Simulation summary

HfTiGe2Si2(100) slab in C2, film 8.7 angstroms in thickness / DFT (PBE) / density of states within about 0.2 eV of the Fermi level: 0.450 states/eV per atom
LiI in Fm-3m, (110) surface, 4.3 Å film / DFT (PBE) / ionization potential: 6.1 eV [experimental value: LiI (Fm-3m): ionisation energy = 7.3 eV (photoemission threshold)]
GaAlSbAs in R3m / r2SCAN meta-GGA / formation energy: -0.4 eV/atom
BeSnAs2(11-20) slab in R3m, film 5.9 angstroms in thickness / DFT-LDA / work function: 5.4 eV
ordered Al0.25In0.75As in P-43m, Cd-for-Al substitution, 1 of 4 replaced / DFT (PBE) / lattice constant a: 6.093 Å / mean distance from the doped site to its 4 nearest neighbours: 2.661 Å / change in volume per atom: 1.380 %
PtNi3Al4 in R3 / DFT (PBEsol) / lattice constant a: 6.583 Å / lattice constant c: 8.106 Å
Sn2Si3Ge5 in Cm, Sb substituting for Sn (site 2 of 2), 1 in 6 / r2SCAN meta-GGA / density of states within about 0.4 eV of the Fermi level: 0.149 states/eV per atom
YInScAlN4 in Cm / DFT-LDA / formation energy: -1.4 eV/atom